{"compound": "SiC", "space_group": "F-43m, No. 216", "system": "uniaxial tension along [100] superimposed on a constant hydrostatic tensile stress of 2 GPa, other stress components relaxed, stress and strain relative to the hydrostatic state", "method": "DFT-r2SCAN", "volume strain εV in tension at ε = 30% [%]": 26.8, "volume strain εV in tension at ε = 32.5% [%]": 30.1, "volume strain εV in tension at ε = 35% [%]": 32.9, "volume strain εV in tension at ε = 37.5% [%]": 35.8, "volume strain εV in tension at ε = 40% [%]": 38.2}
{"compound": "unpassivated (110) face of rutile-structured TiO2", "system": "ordered monolayer of the thiol C6H6S (R-SH → RS* + H*, R = phenyl, H* on a surface anion), 1-molecule cell, 2.61 molecules/nm²", "method": "rev-vdW-DF2", "remark": "this kind of calculation missed its lab check; sensitive to the slab's thickness", "ML thickness (top atom of uncoated substrate to top atom of film, leaving out H) [Å]": 3.7}
{"compound": "O vacancy near the interface of SiO2 on the ±c polar faces of 4H-SiC", "system": "3.1 Å into the amorphous SiO2 from interface 1, the Si face, (0001), of 4H-SiC against SiO2, total charge 0, reaction: Si-Si + a free H atom → Si• + H-Si, or a bridge of H", "method": "RPBE + transition-state theory with a kT/h prefactor", "remark": "one path at one site in one model; not checked against measurements", "log10 kr (s⁻¹, ZPE-corrected, T = 125 °C)": -7.8, "log10 kr (s⁻¹, ZPE-corrected, T = 400 °C)": 0.9}
{"compound": "HfO2(-111) (monoclinic, clean surface)", "system": "Cl atom (bonded to Mo; 4.0 Å above the adsorbate-free surface's top heavy atom) of intact adsorbed MoOCl4, adsorbate coverage of 0.76 per nm²", "method": "PBEsol ΔSCF on r²SCAN+rVV10 geometries", "remark": "not checked against measurements; less sure, as electrons probably drifted into a level that the hole pulls down", "Cl 2p3/2 BE shift (reference: Cl attached to Mo in MoOCl4 vapor) [eV]": -1.98}
{"compound": "Si2N2O", "space_group": "Cmc21", "system": "Bi on Si's site, charge -2, spin 1/2, about C1 symmetry, nucleus: N with 2 Si at 1.64 Å, 2.65 Å from the atom with the most spin", "method": "r²SCAN on HSE06 geometries", "remark": "this charge is never the stable one; in a test radical the isotropic part was over 25% off the all-electron value", "isotropic hyperfine parameter A_iso of ¹⁴N [MHz]": 37.5, "axial part b of the ¹⁴N hyperfine interaction (A∥ = a_iso + 2b) [MHz]": 5.68}
{"compound": "In2O3", "space_group": "Ia-3, No. 206", "system": "bixbyite, tensile strain along [111] with the remaining stresses zero", "method": "DFT-PBEsol", "true stress at 13.8% tensile strain [GPa]": 13.8, "true stress at 15% tensile strain [GPa]": 13.4}
{"compound": "gaseous Nb(NtBu)(OH)3", "system": "name: (tert-butylimido)trihydroxoniobium", "method": "G0W0@ωB97X-D3(BJ)//ωB97X-D3(BJ)", "remark": "not checked against measurements", "ionisation energy of occupied level 1, counted from the highest, degenerate levels grouped [eV]": 9.5, "ionisation energy of occupied level 2, counted from the highest, degenerate levels grouped [eV]": 11.2, "ionisation energy of occupied level 3, counted from the highest, degenerate levels grouped [eV]": 11.4, "ionisation energy of occupied level 4, counted from the highest, degenerate levels grouped [eV]": 12.0, "ionisation energy of occupied level 5, counted from the highest, degenerate levels grouped [eV]": 12.4, "ionisation energy of occupied level 6, counted from the highest, degenerate levels grouped [eV]": 12.8}
{"compound": "clean TiN(100) slab", "system": "F atom (in FS; bonded to S) of reacted SF4 (split into FS (on Ti) and 3 × F (on Ti)), adsorbate coverage of 0.86 per nm²", "method": "r²SCAN+rVV10", "remark": "other products may be lower", "d_F-S [Å]": 1.66, "height relative to the topmost heavy atom of the surface before adsorption [Å]": 3.0}
{"compound": "F-43m AlP containing 7.6×10²⁰ cm⁻³ of Se_P defects (3.12% of P sites)", "system": "regularly spaced neutral dopants, constrained to the pristine r2SCAN cell, no SO coupling", "method": "LAK on r²SCAN geometries", "remark": "the same calculation in HSE06 missed its lab check", "calculated bandgap shift of the undoped host with the same number of added electrons and a uniform compensating background [eV]": -0.004, "electron effective mass from the plasma frequency (undoped host in jellium, same n) [m_e]": 0.450, "unscreened plasma energy ħω_p of the undoped host at the same electron density in jellium [eV]": 1.53}
{"compound": "amorphous In-Ga-Zn oxide (In:Ga:Zn = 5:1:6)", "system": "O atom (bonded to 3 In and 1 Zn; 2.99 Å from the defect) at an O vacancy with one H 2.7 Å away (charge -1; as H on metal; the missing O was bonded to 1 In, 1 Ga and 1 Zn; the metals nearest to the vacant site are Ga at 1.6 Å, Zn at 1.7 Å, In at 2.3 Å, Zn at 3.2 Å and Zn at 3.7 Å)", "method": "HSE06 on r²SCAN geometries", "remark": "such values missed their lab check; a learned potential made the glass; it may ionize in a larger cell; metals trap two of the electrons, and in HSE06 such forms are almost never as stable as charge +1", "NQCC C_Q for ¹⁷O [MHz]": 4.45}
{"compound": "the reaction AlH2F* → AlHF* + H* on Al-terminated NiAl(100)", "method": "rev-vdW-DF2", "remark": "this method puts whole depositions too far uphill", "reaction energy at infinite separation of the adsorbed species [eV]": -0.12}
{"compound": "HfSiO4", "space_group": "I41/amd, No. 141", "system": "vanadium replacing Hf, charge 0, spin 1/2, about D2d symmetry, nucleus: V with 8 O at 2.05 to 2.17 Å, part of the defect and with the most spin", "method": "r²SCAN on HSE06 geometries", "remark": "transition-metal guests' couplings missed their lab check; the orbital term is left out, and may be large", "A_iso(⁵¹V) [MHz]": -129, "axial anisotropy (A∥ − A_iso)/2 of the ⁵¹V hyperfine tensor [MHz]": -102}
{"compound": "reaction (CH3)2NNH2* → N(CH3)2* + NH2* on Rh(111) precovered with 1.9 (MeCp) per nm²", "system": "lateral cell area: 1.57 nm²", "method": "RPBE//rev-vdW-DF2", "remark": "the clean surface's cell may differ in width", "TS energy shift, covered minus clean surface, gas-referenced [eV]": 0.73}
{"compound": "initially bare Ge(100), with buckled dimers (p(2×2)), then modified (added F: 15.6 per nm²)", "system": "recoil ejection of F from the surface, kick along the outward normal to the F atom, which has 1 F-Ge bond to the surface and is outermost, 1.28 nm² cell at 0 K, one trajectory after a recoil of 6.694 eV", "method": "r²SCAN molecular dynamics", "kinetic energy of F along the surface normal at t = 6.74 fs [eV]": 5.45, "kinetic energy of F along the surface normal at t = 14.52 fs [eV]": 3.64, "kinetic energy of F along the surface normal at t = 23.94 fs [eV]": 2.28, "kinetic energy of F along the surface normal at t = 35.11 fs [eV]": 1.55, "kinetic energy of F along the surface normal at t = 47.77 fs [eV]": 1.17, "kinetic energy of F along the surface normal at t = 63.93 fs [eV]": 0.94}
{"compound": "wurtzite AlN", "space_group": "P63mc", "system": "Ge on Al's site next to Si on Al's site, charge -1, spin 1/2, about Cs symmetry, nucleus: N with 3 Al at 1.83 to 1.87 Å and 1 Ge at 2.03 Å, 2.03 Å from the atom with the most spin, mean of 2 alike", "method": "PBEsol on HSE06 geometries", "remark": "this charge is never the stable one", "isotropic hyperfine parameter A_iso of ¹⁴N [MHz]": 4.63, "axial part b of the ¹⁴N hyperfine interaction (A∥ = a_iso + 2b) [MHz]": 1.88, "quadrupolar coupling constant CQ for nitrogen-14 [MHz]": 0.94, "atomic spin population (Voronoi partitioning) [electrons]": 0.042}
{"compound": "cubic Sc2O3", "system": "V_O-F_O complex, charge -3, atom: O with 4 Sc at 2.04 to 2.41 Å, 5.5 Å from the defect", "method": "DFT-r2SCAN", "remark": "leaves out electrons in basins with no nucleus", "ground-state Bader charge of O [e]": -1.39, "Bader charge difference Δq of O (defective minus pristine crystal) [e]": -0.01}
{"compound": "Zn2SnO4", "space_group": "P4122", "system": "Ir on Sn's site", "method": "DD-RSH-CAM", "maximum stable charge state [e]": 2, "minimum stable charge q_min [e]": -1}
{"compound": "BN", "space_group": "F-43m, No. 216", "system": "V_N-S_N complex, charge +1, spin 1/2, about Cs symmetry, nucleus: S with 4 B at 1.79 to 1.87 Å, part of the defect, 2.95 Å from the atom with the most spin", "method": "PBEsol on HSE06 geometries", "remark": "a lower, rearranged state exists; the isotropic part lacks core polarization", "isotropic ³³S hyperfine constant [MHz]": 9.90, "³³S anisotropic hf interaction constant b (A_parallel = a_iso + 2b) [MHz]": 2.29}
{"compound": "a-In–Ga–Zn–O with cation ratio In:Ga:Zn = 1:4:1", "system": "In atom (bonded to 5 O; 3.99 Å from the defect) at an O vacancy holding two H (charge +2; as one H on metal and a hydroxyl; the missing O was bonded to 2 Ga and 1 Zn; nearest metals Ga at 1.8 Å, Ga at 1.9 Å, Zn at 2.6 Å, Ga at 2.9 Å and Ga at 3.7 Å)", "method": "DFT-r2SCAN", "remark": "not checked against measurements; a learned potential made the glass; without the cell's charged background, about 0.2 eV higher per unit of positive charge; with the core hole its sign may differ", "initial-state In 1s core-level binding energy shift relative to the In average in the defect-free film [eV]": -0.12, "initial-state In 1s core-level binding energy shift relative to the same atom in the defect-free structure [eV]": 0.24}
{"compound": "β-Si3N4(0001) with 6.0 NH2 and 6.0 NH per nm²", "system": "C atom (in a molecule with no bond to the surface; bonded to 2 H, N and C; one of 8 alike) of intact adsorbed Hf(NEt2)4, coverage 0.67 per nm²", "method": "HSE06 ΔSCF on r²SCAN+rVV10 geometries", "remark": "its lab check passed, but had no case like this", "EB(C 1s) (adsorbate-free surface E_vac = 0, calibrated to one experimental line) [eV]": 289.74}
{"compound": "Ir(111) with no preadsorbed species", "system": "band of the rock of CH3 bonded to Al and Ir (the higher in wavenumber of 2 such; one mode per cell) at the reacting site before the step Cl* + AlMe2* → AlMe2Cl (earlier: AlMe2Cl monomer dissociates at its bond to Cl), A_cell = 1.0 nm²", "method": "rev-vdW-DF2", "remark": "such values missed their lab check in r2SCAN+rVV10", "harmonic frequency [1/cm]": 763}
{"compound": "anatase cell of 12 TiO2 units with 4 of its Ti sites occupied by Sb and 1 left vacant", "system": "lowest in energy of the arrangements tried, cell shape and volume relaxed, space group P1, parent anatase cell axes with a ≤ b", "method": "PBEsol on r²SCAN+rVV10 geometries", "remark": "not checked against measurements", "a-axis Born effective charge averaged over the Ti atoms [e]": 5.53, "average Born effective charge of Ti along the b axis [e]": 5.45, "mean cc component of the Born effective charge tensor of Ti [e]": 5.02, "a-axis Born effective charge averaged over the Sb atoms [e]": 5.27, "average Born effective charge of Sb along the b axis [e]": 5.50, "mean cc component of the Born effective charge tensor of Sb [e]": 4.98}
{"compound": "a-Ga-Zn-O (cation ratio Ga:Zn = 1:2)", "system": "Zn atom (neighbours O at 1.95, 1.96 and 2.05 Å; H at 1.64 Å; nearest metal Zn at 2.65 Å; 1.64 Å from the defect) at an O vacancy holding two H (charge +2; as one H on metal and a hydroxyl; the missing O was bonded to 1 Ga and 3 Zn; nearest metals Zn at 1.7 Å, Zn at 2.0 Å, Zn at 2.9 Å, Ga at 3.0 Å and Zn at 3.1 Å)", "method": "DFT-r2SCAN", "remark": "not checked against measurements; a learned potential made the glass; includes a lasting rearrangement of the glass; without the cell's charged background, about 0.2 eV higher per unit of positive charge; with the core hole its sign may differ", "initial-state Zn 1s core-level binding energy shift relative to the Zn average in the defect-free film [eV]": 1.18, "initial-state Zn 1s core-level binding energy shift relative to the same atom in the defect-free structure [eV]": 0.88}
{"compound": "a-In–Ga–Zn–O with cation ratio In:Ga:Zn = 2:1:2", "system": "O atom (of a hydroxyl; neighbours Zn at 2.03 Å (which has 4 O), In at 2.08 Å (5 O); H at 0.973 Å; 0.97 Å from the defect) at an O vacancy holding two H (charge +2; as one H on metal and a hydroxyl; the missing O was bonded to 2 In and 1 Zn; nearest metals In at 1.8 Å, Zn at 2.5 Å, Zn at 2.7 Å, In at 2.8 Å and Zn at 3.2 Å)", "method": "HSE06 on r²SCAN geometries", "remark": "such values missed their lab check; a learned potential made the glass; the structure isn't a minimum in HSE06; includes a lasting rearrangement of the glass; the sign means little, as η is near 1", "NQCC C_Q for ¹⁷O [MHz]": 6.57, "asymmetry parameter η of the electric field gradient tensor": 0.85}